Computed values

Crystal  Space group  Method  ΔEf [eV/atom]
monoclinic Cr(SO₄)Cl  C2/c  r2SCAN+U  -1.69
antiperovskite Lu3InN  Pm-3m  DFT-PBE  -0.96
Mg2NiSn  P63/mmc  DFT-r2SCAN  -0.22
CdI2-type ZrSe₂  -  r2SCAN+D4  -1.58
rhombohedral RbBe₂(BO₃)F₂  R-3c  DFT-r2SCAN  -3.04
monoclinic KInZrS₄  P2₁/m  DFT-r2SCAN  -1.44
hexagonal CmHfTa₃C₅  P6₃mc  DFT-r2SCAN  -0.71
tetragonal RaF₂  P4/nmm  r2SCAN0  -4.09